Computed values

orthorhombic TaMo [Cmmm, No. 65]
functional: r²SCAN
crystallographic density Dx: 13.78 g/cm^3
signed distance to the hull of all other phases (positive above): 93 meV/atom
energy of cohesion: 6.86 eV per atom
DOS at the Fermi level: 0.71 per eV per atom

orthorhombic Sr2Pd4In3 [Cmce, No. 64]
functional: r²SCAN
crystallographic density Dx: 7.97 g/cm^3
signed distance to the hull of all other phases (positive above): 30 meV/atom
energy of cohesion: 3.71 eV per atom
DOS at the Fermi level: 0.43 per eV per atom

sulvanite Cu3NbSe4 [P-43m]
functional: r²SCAN
crystallographic density Dx: 5.49 g/cm^3
signed distance to the hull of all other phases (positive above): -95 meV/atom
energy of cohesion: 4.14 eV per atom

trigonal FeCo4Al [P3m1, No. 156]
functional: r2SCAN+rVV10
crystallographic density Dx: 7.85 g/cm^3
signed distance to the hull of all other phases (positive above): 39 meV/atom
energy of cohesion: 4.98 eV per atom
DOS at the Fermi level: 0.62 per eV per atom

rhombohedral NiInF6 [R-3, No. 148]
functional: r²SCAN
crystallographic density Dx: 4.66 g/cm^3
signed distance to the hull of all other phases (positive above): 41 meV/atom
energy of cohesion: 3.85 eV per atom

orthorhombic NbSi [Pnma, No. 62]
functional: r²SCAN
crystallographic density Dx: 6.54 g/cm^3
signed distance to the hull of all other phases (positive above): 60 meV/atom
energy of cohesion: 6.14 eV per atom
DOS at the Fermi level: 0.54 per eV per atom

In3Se2S2 [C2/m]
functional: r²SCAN
crystallographic density Dx: 5.60 g/cm^3
signed distance to the hull of all other phases (positive above): 54 meV/atom
DOS at the Fermi level: 0.17 per eV per atom

trigonal Bi4AsSe7 [P-3m1, No. 164]
functional: rev-vdW-DF2
crystallographic density Dx: 7.26 g/cm^3
signed distance to the hull of all other phases (positive above): 56 meV/atom
DOS at the Fermi level: 0.29 per eV per atom